Relaxed structures from a DFT study of Ni(CH2CHCH2)Cp adsorbed on Al-terminated NiAl(100)

They can include metastable forms and reference structures, such as a clean host or a free molecule. Learned potentials proposed many of the starting structures, and made any amorphous part.

A slab (Al48C8H10Ni37), relaxed in rev-vdW-DF2 with the first 48 atoms held:
103
Lattice="10.3862 0 0 -3.9947 9.5872 0 0 0 25" pbc="T T F"
Al 1.997 0.4 6
Al 5.992 1.198 6
Al -0.399 1.997 6
Al 3.595 2.796 6
Al 7.59 3.595 6
Al 1.198 4.394 6
Al 5.193 5.193 6
Al -1.198 5.992 6
Al 2.796 6.791 6
Al 6.791 7.59 6
Al 0.399 8.389 6
Al 4.394 9.188 6
Ni 0 0 7.44
Ni 3.995 0.799 7.44
Ni 7.989 1.598 7.44
Ni 1.598 2.397 7.44
Ni 5.593 3.196 7.44
Ni -0.799 3.995 7.44
Ni 3.196 4.794 7.44
Ni 7.19 5.593 7.44
Ni 0.799 6.392 7.44
Ni 4.794 7.19 7.44
Ni -1.598 7.989 7.44
Ni 2.397 8.788 7.44
Al 1.997 0.4 8.881
Al 5.992 1.198 8.881
Al -0.399 1.997 8.881
Al 3.595 2.796 8.881
Al 7.59 3.595 8.881
Al 1.198 4.394 8.881
Al 5.193 5.193 8.881
Al -1.198 5.992 8.881
Al 2.796 6.791 8.881
Al 6.791 7.59 8.881
Al 0.399 8.389 8.881
Al 4.394 9.188 8.881
Ni 0 0 10.321
Ni 3.995 0.799 10.321
Ni 7.989 1.598 10.321
Ni 1.598 2.397 10.321
Ni 5.593 3.196 10.321
Ni -0.799 3.995 10.321
Ni 3.196 4.794 10.321
Ni 7.19 5.593 10.321
Ni 0.799 6.392 10.321
Ni 4.794 7.19 10.321
Ni -1.598 7.989 10.321
Ni 2.397 8.788 10.321
Al 6.01 1.213 11.744
Al 0.412 8.381 11.741
Al 1.97 0.396 11.761
Al -0.374 1.987 11.761
Al 3.597 2.818 11.758
Al 7.574 3.587 11.752
Al 1.211 4.382 11.76
Al 5.18 5.201 11.769
Al -1.22 5.997 11.753
Al 2.788 6.774 11.777
Al 6.789 7.597 11.758
Al 4.415 9.186 11.773
Ni 3.985 0.821 13.11
Ni -0.811 4 13.117
Ni 8.065 1.592 13.206
Ni 7.143 5.556 13.236
Ni 0.767 6.359 13.24
Ni 4.774 7.187 13.208
Ni -1.564 8.016 13.198
Ni 2.422 8.759 13.198
Ni 1.636 2.355 13.257
Ni 5.563 3.282 13.298
Ni 3.209 4.791 13.287
Ni 10.37 0.017 13.378
Al 6.017 1.267 14.474
Al 6.831 7.559 14.513
Al -0.386 2.067 14.631
Al 7.633 3.581 14.586
Al 1.148 4.363 14.577
Al -1.23 5.973 14.588
Al 0.368 8.409 14.565
Al 2.044 0.364 14.674
Al 3.612 2.76 14.652
Al 2.726 6.747 14.703
Al 4.351 9.186 14.692
Al 5.186 5.257 14.78
Ni 2.206 9.003 15.863
C 3.035 0.445 16.501
C 3.525 6.836 16.632
H 5.122 8.318 16.612
C 3.573 1.868 16.656
C 4.621 5.733 16.683
C 4.017 8.277 16.733
C 0.261 9.132 16.806
H 2.885 2.624 17.068
H 4.188 4.825 17.14
H 2.265 0.223 17.267
C 4.865 1.762 17.276
H 5.463 6.042 17.332
H 0.042 8.169 17.284
C 5.267 0.42 17.424
H 2.747 6.653 17.391
H 5.439 2.612 17.651
H 3.845 8.78 17.697
H 5.988 0.121 18.188

A slab (Al48C8H10Ni37), relaxed in rev-vdW-DF2 with the first 48 atoms held:
103
Lattice="10.3862 0 0 -3.9947 9.5872 0 0 0 25" pbc="T T F"
Al 1.997 0.4 6
Al 5.992 1.198 6
Al -0.399 1.997 6
Al 3.595 2.796 6
Al 7.59 3.595 6
Al 1.198 4.394 6
Al 5.193 5.193 6
Al -1.198 5.992 6
Al 2.796 6.791 6
Al 6.791 7.59 6
Al 0.399 8.389 6
Al 4.394 9.188 6
Ni 0 0 7.44
Ni 3.995 0.799 7.44
Ni 7.989 1.598 7.44
Ni 1.598 2.397 7.44
Ni 5.593 3.196 7.44
Ni -0.799 3.995 7.44
Ni 3.196 4.794 7.44
Ni 7.19 5.593 7.44
Ni 0.799 6.392 7.44
Ni 4.794 7.19 7.44
Ni -1.598 7.989 7.44
Ni 2.397 8.788 7.44
Al 1.997 0.4 8.881
Al 5.992 1.198 8.881
Al -0.399 1.997 8.881
Al 3.595 2.796 8.881
Al 7.59 3.595 8.881
Al 1.198 4.394 8.881
Al 5.193 5.193 8.881
Al -1.198 5.992 8.881
Al 2.796 6.791 8.881
Al 6.791 7.59 8.881
Al 0.399 8.389 8.881
Al 4.394 9.188 8.881
Ni 0 0 10.321
Ni 3.995 0.799 10.321
Ni 7.989 1.598 10.321
Ni 1.598 2.397 10.321
Ni 5.593 3.196 10.321
Ni -0.799 3.995 10.321
Ni 3.196 4.794 10.321
Ni 7.19 5.593 10.321
Ni 0.799 6.392 10.321
Ni 4.794 7.19 10.321
Ni -1.598 7.989 10.321
Ni 2.397 8.788 10.321
Al -0.393 1.986 11.724
Al 7.571 3.627 11.741
Al 2.032 0.393 11.759
Al 5.962 1.207 11.756
Al 3.611 2.797 11.774
Al 1.198 4.367 11.76
Al 5.157 5.209 11.769
Al -1.2 6.001 11.77
Al 2.795 6.788 11.781
Al 6.796 7.564 11.754
Al 0.417 8.368 11.772
Al 4.402 9.218 11.755
Ni -0.835 3.983 13.148
Ni -3.923 9.535 13.118
Ni 7.935 1.678 13.155
Ni 5.633 3.238 13.241
Ni 7.176 5.599 13.244
Ni 0.798 6.272 13.246
Ni 4.792 7.309 13.245
Ni 2.46 8.854 13.206
Ni 3.992 0.751 13.269
Ni 1.631 2.35 13.254
Ni 3.093 4.757 13.29
Ni -1.614 7.992 13.275
Al -0.398 1.957 14.442
Al 5.124 5.236 14.527
Al 0.474 8.331 14.545
Al 5.991 1.212 14.612
Al 3.647 2.786 14.584
Al 2.795 6.825 14.579
Al 2.008 0.385 14.727
Al 7.606 3.613 14.72
Al -1.2 6.021 14.659
Al 6.761 7.569 14.698
Al 4.433 9.297 14.68
Al 1.109 4.296 14.757
Ni 9.26 1.094 16.408
C -1.094 5.206 16.497
C 8.18 4.112 16.632
C 1.635 0.297 16.72
C 0.248 4.416 16.661
C 6.536 7.898 16.692
H 5.579 7.463 17.022
C -3.753 9.371 16.98
H -1.614 9.174 17.136
H 1.841 1.282 17.164
H 7.281 4.486 17.151
H 1.002 4.977 17.242
H -3.033 7.352 17.208
H -1.188 5.941 17.321
C 8.857 3.007 17.383
C -0.16 3.18 17.38
H 10.211 0.065 17.989
H 0.539 2.576 17.96
H 8.316 2.335 18.066

A slab (Al48C8H10Ni37), relaxed in rev-vdW-DF2 with the first 48 atoms held:
103
Lattice="10.3862 0 0 -3.9947 9.5872 0 0 0 25" pbc="T T F"
Al 1.997 0.4 6
Al 5.992 1.198 6
Al -0.399 1.997 6
Al 3.595 2.796 6
Al 7.59 3.595 6
Al 1.198 4.394 6
Al 5.193 5.193 6
Al -1.198 5.992 6
Al 2.796 6.791 6
Al 6.791 7.59 6
Al 0.399 8.389 6
Al 4.394 9.188 6
Ni 0 0 7.44
Ni 3.995 0.799 7.44
Ni 7.989 1.598 7.44
Ni 1.598 2.397 7.44
Ni 5.593 3.196 7.44
Ni -0.799 3.995 7.44
Ni 3.196 4.794 7.44
Ni 7.19 5.593 7.44
Ni 0.799 6.392 7.44
Ni 4.794 7.19 7.44
Ni -1.598 7.989 7.44
Ni 2.397 8.788 7.44
Al 1.997 0.4 8.881
Al 5.992 1.198 8.881
Al -0.399 1.997 8.881
Al 3.595 2.796 8.881
Al 7.59 3.595 8.881
Al 1.198 4.394 8.881
Al 5.193 5.193 8.881
Al -1.198 5.992 8.881
Al 2.796 6.791 8.881
Al 6.791 7.59 8.881
Al 0.399 8.389 8.881
Al 4.394 9.188 8.881
Ni 0 0 10.321
Ni 3.995 0.799 10.321
Ni 7.989 1.598 10.321
Ni 1.598 2.397 10.321
Ni 5.593 3.196 10.321
Ni -0.799 3.995 10.321
Ni 3.196 4.794 10.321
Ni 7.19 5.593 10.321
Ni 0.799 6.392 10.321
Ni 4.794 7.19 10.321
Ni -1.598 7.989 10.321
Ni 2.397 8.788 10.321
Al 7.576 3.581 11.724
Al -1.176 6.023 11.742
Al 1.966 0.38 11.781
Al 6.008 1.176 11.752
Al -0.378 1.971 11.767
Al 3.588 2.812 11.755
Al 1.211 4.396 11.753
Al 5.183 5.213 11.758
Al 2.795 6.789 11.793
Al 6.774 7.612 11.787
Al 0.407 8.383 11.777
Al 4.394 9.181 11.804
Ni 3.977 0.817 13.138
Ni -0.826 4.013 13.105
Ni 7.243 5.571 13.105
Ni 8.039 1.636 13.194
Ni 1.615 2.354 13.241
Ni 5.59 3.189 13.21
Ni 3.202 4.804 13.276
Ni 0.803 6.393 13.283
Ni 4.742 7.216 13.319
Ni -1.582 8.008 13.274
Ni 2.383 8.706 13.322
Ni 6.349 9.568 13.424
Al 6.009 1.267 14.512
Al 1.127 4.353 14.537
Al 5.278 5.186 14.545
Al -0.407 2.069 14.627
Al 3.603 2.809 14.636
Al 7.613 3.624 14.581
Al -1.208 5.972 14.598
Al 6.804 7.492 14.599
Al 2.011 0.383 14.702
Al 0.348 8.432 14.689
Al 4.318 9.253 14.707
Al 2.757 6.693 14.794
Ni 2.236 9.027 15.974
C 2.978 0.545 16.506
C 3.486 2.01 16.57
C 2.945 6.391 16.833
H 4.917 8.267 16.77
C 0.237 9.26 16.865
H 2.784 2.722 17.039
H 3.899 5.844 16.977
C 3.964 8.68 17.144
C 4.788 1.946 17.209
H 2.121 5.765 17.204
H 2.241 0.357 17.311
C 5.206 0.639 17.427
C 2.946 7.737 17.439
H 0.012 8.377 17.476
H 5.343 2.823 17.55
H 4.104 9.555 17.784
H 5.96 0.418 18.185
H 2.268 7.933 18.278

A slab (Al48C8H10Ni37), relaxed in rev-vdW-DF2 with the first 48 atoms held:
103
Lattice="10.3862 0 0 -3.9947 9.5872 0 0 0 25" pbc="T T F"
Al 1.997 0.4 6
Al 5.992 1.198 6
Al -0.399 1.997 6
Al 3.595 2.796 6
Al 7.59 3.595 6
Al 1.198 4.394 6
Al 5.193 5.193 6
Al -1.198 5.992 6
Al 2.796 6.791 6
Al 6.791 7.59 6
Al 0.399 8.389 6
Al 4.394 9.188 6
Ni 0 0 7.44
Ni 3.995 0.799 7.44
Ni 7.989 1.598 7.44
Ni 1.598 2.397 7.44
Ni 5.593 3.196 7.44
Ni -0.799 3.995 7.44
Ni 3.196 4.794 7.44
Ni 7.19 5.593 7.44
Ni 0.799 6.392 7.44
Ni 4.794 7.19 7.44
Ni -1.598 7.989 7.44
Ni 2.397 8.788 7.44
Al 1.997 0.4 8.881
Al 5.992 1.198 8.881
Al -0.399 1.997 8.881
Al 3.595 2.796 8.881
Al 7.59 3.595 8.881
Al 1.198 4.394 8.881
Al 5.193 5.193 8.881
Al -1.198 5.992 8.881
Al 2.796 6.791 8.881
Al 6.791 7.59 8.881
Al 0.399 8.389 8.881
Al 4.394 9.188 8.881
Ni 0 0 10.321
Ni 3.995 0.799 10.321
Ni 7.989 1.598 10.321
Ni 1.598 2.397 10.321
Ni 5.593 3.196 10.321
Ni -0.799 3.995 10.321
Ni 3.196 4.794 10.321
Ni 7.19 5.593 10.321
Ni 0.799 6.392 10.321
Ni 4.794 7.19 10.321
Ni -1.598 7.989 10.321
Ni 2.397 8.788 10.321
Al 5.205 5.165 11.697
Al 2.772 6.806 11.735
Al 6.791 7.6 11.734
Al 1.99 0.427 11.784
Al 6.014 1.164 11.783
Al -0.393 1.994 11.804
Al 3.61 2.784 11.75
Al 7.622 3.548 11.79
Al 1.157 4.4 11.765
Al -1.179 6.001 11.765
Al 0.383 8.428 11.779
Al 4.382 9.216 11.791
Ni 3.162 4.798 13.065
Ni 7.214 5.571 13.111
Ni 4.786 7.171 13.079
Ni 5.635 3.129 13.217
Ni -1.683 8.014 13.223
Ni 3.985 0.899 13.304
Ni 1.664 2.483 13.274
Ni -0.807 4.018 13.334
Ni 0.815 6.453 13.251
Ni 2.416 8.714 13.274
Ni 6.353 9.534 13.263
Ni 8.044 1.56 13.392
Al 5.194 5.126 14.391
Al 1.97 0.419 14.598
Al 6.021 1.147 14.605
Al -0.315 1.978 14.621
Al -1.229 6.068 14.617
Al 6.734 7.504 14.623
Al 0.356 8.443 14.577
Al 3.62 2.9 14.702
Al 7.558 3.646 14.749
Al 1.2 4.474 14.67
Al 2.896 6.671 14.667
Al 4.394 9.042 14.75
Ni 4.903 6.681 16.029
C -2.111 6.021 16.45
C 1.828 5.208 16.493
C 3.789 3.735 16.562
C 3.356 5.204 16.689
H 1.36 6.18 16.739
C 7.813 4.59 16.756
C 7.017 6.887 16.766
H 4.824 3.572 16.892
H 8.6 3.885 17.067
H -3.16 7.901 17.133
H 3.138 3.13 17.231
H 1.409 4.48 17.223
H -1.359 6.331 17.209
C 6.193 6.036 17.641
C 6.694 4.735 17.652
H 3.589 5.617 17.687
H 6.303 3.934 18.281
H 5.511 6.423 18.403
